DFT results

| Crystal | Space group | Method | Result |
|---|---|---|---|
| B2 ZnMn | #221 | v2-sregTM | total magnetic moment per atom 1.72 Bohr magnetons per atom |
| LaNaTe2 | #166 | PBEsol+D3(BJ) | lowest optical phonon frequency at Γ (imaginary shown as negative) 97.24 1/cm |